Simulation summary

Q: What does r2SCAN+D4 give for the (001) surface of orthorhombic GeS [Pnma]?
A: The surface energy is 0.26 J m-2.

Task: estimate the r2SCAN result for an AlFeIrTi(110) slab [#216] (no spin).
Answer: surface energy 2.91 J m-2

Q: What does r2SCAN give for a NZn3Zr3(100) slab [#227]?
A: The surface energy is 1.96 J m-2.

Q: What does r2SCAN give for a (201) slab of hauerite (MnS2) [#205]?
A: The surface energy is 0.59 J m-2.

Task: estimate the r2SCAN result for a LiS2Sc(0001) slab [#166] (remark: may be polar).
Answer: surface energy 1.42 J m-2

Q: What does r2SCAN give for an AlLiSiTe4(010) slab [#6] (remark: perhaps lowered by a distortion)?
A: The surface energy is 0.32 J m-2.

Q: What does r2SCAN+rVV10 give for a F3N(010) slab [#62]?
A: The surface energy is 0.09 J m-2.

Q: What does r2SCAN+rVV10 give for a Cs3SbTe4(021) slab [#62]?
A: The surface energy is 0.26 J m-2.